First-principles data

* Sc5InAlN7 (R3m): PBEsol (remark: doubtful) static εr 43
* rhombohedral Al₄C₃, under biaxial strain of +2% in the (10-10) plane: DD-r2SCANH computed band gap 2.1 eV [experiment: unstrained Al4C3 (R-3m): band gap 2.0 eV (approximate value)]
* YAsO₃ (#160): HSE06 computed lowest direct bandgap 5.751 eV
* TaNb₂Mo₃ (#65): HSE06 E_f -0.1 eV per atom
* HfNi₂Si₂ (#139), uniaxial strain ∥ [001]: -2%: LDA mean density of states in a window of roughly ±0.2 eV centred on EF 0.473 states/eV per atom, strain energy 2.924 meV atom⁻¹, uniaxial normal stress (compression negative) -3.539 GPa
* Ti₃S₂Se₃Te (#156), under +1.8% shear between [11-20] and [1-100]: rVV10 mean density of states in a window of roughly ±0.2 eV centred on EF 0.388 states/eV per atom, strain energy 0.899 meV atom⁻¹, shearing stress (τ) 0.704 GPa
* CrNi₃ (#221), using the CrIr₃ cell parameters: MACE-MPA-0 (machine-learned potential) (remark: without LO-TO splitting) highest Γ-point phonon frequency 161 cm-1
* HfRuRhGa (F-43m): HSEsol atomic volume 15 Å³ per atom
* YMoC₂ (#194): SG4 E_f -0.3 eV per atom
* MgCd₃SeTe₃ (#38): PET-OMat-S (machine-learned potential) E_f -0.6 eV per atom
* ZrTi₂CuGa₂ (#139): MACE-MPA-0 (machine-learned potential) E_f -0.3 eV per atom
* PbSnSSe (#10): GAM atomic volume 30 Å³ per atom